## CaN₆ [Fddd], gap: own, wavelength: 589, thickness: 500
r2SCAN with independent particles and r2SCAN's gap, at 589 nm results
refractive index at 589 nm (for photon energies below the direct gap): 2.09
refractive-index anisotropy Δn at 589 nm (when below the direct energy gap): 0.858

## HgNaP [P6₃mc]
r²SCAN results
cell volume per atom: 23.1 Å³ per atom

## Na4SrAs2 [R-3m]
r2SCAN+rVV10 results
lowest Γ-point optical vibrational wavenumber: 79 cm-1
maximum zone-center phonon frequency with LO-TO splitting: 249 cm-1

## YbBr2 [Pbcn]
r2SCAN+rVV10 results
mass per unit volume: 5.81 g/cc
decomposition energy ΔEd (compound minus competing phases): 15 meV atom⁻¹
E_coh: 3.90 eV per atom